Simulation summary

## TiBe6 (space group I4/mmm, no. 139)
r2SCAN meta-GGA results
bulk modulus B: 126 GPa